PBEsol on r2SCAN geometries run on ScAl in Pm-3m, No. 221, Mo impurity, Δμi ≤ 0 and vacancy E_f ≥ 0 as the only bounds on the rich limits, no limits from other compounds (remark: the same calculation in r2SCAN missed its lab check; this route is in doubt) finished: Q (V_Sc mechanism, equilibrium, Sc-rich, from the most stable site) = 5.10 eV, equilibrium activation energy for diffusion by the Al vacancy mechanism, relative to its most stable site (Sc-rich limit) = 3.50 eV, equilibrium activation energy for diffusion by the Sc vacancy mechanism, relative to its most stable site (Al-rich limit) = 2.30 eV, Q (V_Al mechanism, equilibrium, Al-rich, from the most stable site) = 4.43 eV